First-principles data

We ran r2SCAN on a Bi_{Sn} center in SnGe5Se5Te (P3m1, #156) (on 1 of 4 sublattice sites) (remark: doubtful) and found that its substitution energy E_sub is 0.88 eV. When C substituting for N in Ga4NAs2Sb (I-42m) (1 in 4) is calculated with PBEsol, the substitution energy E_sub is 2.00 eV. We ran r2SCAN on a Ba_{Cs} center in tetragonal caesium superoxide (I4/mmm, #139) (on 1 of 8 sublattice sites) (remark: doubtful) and found that its substitution energy E_sub is -3.66 eV. We ran r2SCAN on Fe substituting for Zr in rock-salt ZrN (Fm-3m) (1 in 16) and found that its substitution energy E_sub is 3.63 eV. We ran HSE06 on a Br_{O} center (3-fold site) in trilead tetraoxide (Pbam, #55) (on 1 of 16 sublattice sites) (remark: doubtful: it relaxed to a cell whose proportions differ from the given one's by over 8%) and found that its substitution energy E_sub is 1.79 eV. We ran vdW-DF on a Hf_{Zr} center in ZrNi2Al5 (C2/m, #12) (on 1 of 4 sublattice sites) (remark: doubtful: it includes the strain energy of another functional's geometry) and found that its substitution energy E_sub is 0.41 eV. We ran HSE06 on C substituting for N (site 4 of 4) in In2Ga3AlN6 (R3) (1 in 12) (remark: doubtful: it includes the strain energy of another functional's geometry) and found that its substitution energy E_sub is 3.56 eV. When a Ti_{Zr} center in Zr2Ir3PtSi4 (C222, #21) (on 1 of 6 sublattice sites) is calculated with PBEsol, the substitution energy E_sub is 1.23 eV. When a Ni_{Cu} center in sulvanite-type copper vanadium selenide (on 1 of 12 sublattice sites) is calculated with LDA (remark: doubtful: it includes the strain energy of another functional's geometry), the substitution energy E_sub is 0.43 eV. When zinc replacing boron (site 1 of 2) in Al3InB2As6 (P1) (1/8 substitution) is calculated with LDA (remark: doubtful: it includes the strain energy of another functional's geometry), the substitution energy E_sub is -1.99 eV. We ran r2SCAN on an Al_{Pt} center (12-fold site) in SrPt3P (C2/m, #12) (on 1 of 18 sublattice sites) and found that its substitution energy E_sub is 0.11 eV. We ran HSE06 on an Al_{Ga} center in Sc4Rh2PtGa (R-3m, #166) (on 1 of 4 sublattice sites) and found that its substitution energy E_sub is 0.34 eV. When Te substituting for S (site 2 of 4) in Mg2Cd3S4Se (Imm2) (1 in 20) is calculated with vdW-DF-cx (remark: doubtful: it includes the strain energy of another functional's geometry), the substitution energy E_sub is 0.95 eV. We ran HSE06 on a Sn_{Si} center (site 2 of 7) in ordered Ge3.5Si3.5C (P1, #1) (on 1 of 14 sublattice sites) (remark: doubtful: it includes the strain energy of another functional's geometry) and found that its substitution energy E_sub is 0.79 eV. We ran r2SCAN+rVV10 on a Ta_{Mn} center in Ge2MnSe4 (R-3m, #166) (on 1 of 4 sublattice sites) and found that its substitution energy E_sub is -0.19 eV. We ran HSE06 on an Ag_{V} center in A15 V3Au (on 1 of 24 sublattice sites) and found that its substitution energy E_sub is 1.30 eV. When a Hf_{Zr} center in FeB-type zirconium monogermanide (on 1 of 16 sublattice sites) is calculated with r2SCAN+SOC (remark: doubtful: it includes the strain energy of another functional's geometry), the substitution energy E_sub is 0.39 eV. When a Zr_{Mn} center in CrB-type manganese monoboride (on 1 of 12 sublattice sites) is calculated with r2SCAN+rVV10, the substitution energy E_sub is 1.26 eV. We ran r2SCAN on a Bi_{Cd} center in CdGe2O5 (P-1, #2) (on 1 of 4 sublattice sites) (remark: doubtful) and found that its substitution energy E_sub is 2.17 eV. When vanadium on the U site in double perovskite Ba2UZnO6 (on 1 of 4 sublattice sites) is calculated with PBEsol, the substitution energy E_sub is 4.68 eV. When Zn substituting for Si (9-fold site) in ScRh3Si7 (R-3c) (1 in 28) is calculated with PBEsol, the substitution energy E_sub is 0.47 eV. When a Cd_{Mg} center in MgBeSi2P4 (I-4, #82) (on 1 of 4 sublattice sites) is calculated with PBEsol, the substitution energy E_sub is 0.76 eV. When a Cr_{Ag} center in 2H delafossite silver aluminium oxide (on 1 of 8 sublattice sites) is calculated with PBEsol, the substitution energy E_sub is 0.21 eV. When an Al_{Zn} center (12-fold site) in Hf3Zn3N (Fd-3m, #227) (on 1 of 12 sublattice sites) is calculated with r2SCAN, the substitution energy E_sub is -0.35 eV. We ran PET-OMat-S (machine-learned potential) on Mg substituting for Zn (site 3 of 3) in Sr2Pd4Zn5 (Fmmm) (1 in 15) and found that its substitution energy E_sub is 0.20 eV. We ran OFR2 on Na substituting for Zr in Zr2Ti2VN5 (R-3m) (1 in 8) (remark: doubtful: it includes the strain energy of another functional's geometry) and found that its substitution energy E_sub is 1.87 eV. We ran MACE-MPA-0 (machine-learned potential) on a Ni_{Pd} center (site 2 of 3) in Zr3Pd4 (R-3, #148) (on 1 of 16 sublattice sites) and found that its substitution energy E_sub is 0.87 eV. When an Ag_{Ir} center (14-fold site) in RuIr2NiAl4 (P4mm, #99) (on 1 of 8 sublattice sites) is calculated with AM05 (remark: doubtful: it includes the strain energy of another functional's geometry), the substitution energy E_sub is 2.21 eV. When a Te_{As} center in Cs2GeAs2 (Ibam, #72) (on 1 of 12 sublattice sites) is calculated with PBEsol, the substitution energy E_sub is -0.14 eV. We ran PBEsol on a Bi_{Si} center in Li2CdSiO4 (Pmn21, #31) (on 1 of 4 sublattice sites) (remark: doubtful: two programs disagree under PBEsol) and found that its substitution energy E_sub is 7.49 eV. We ran PET-OMAD-S (machine-learned potential) on an Y_{Ba} center in Ba2ZnAl7 (P-4m2, #115) (on 1 of 8 sublattice sites) and found that its substitution energy E_sub is -0.06 eV. We ran PBEsol on a Sb_{Nb} center in K3ZrNb2O9 (P-3m1, #164) (on 1 of 6 sublattice sites) and found that its substitution energy E_sub is 4.59 eV.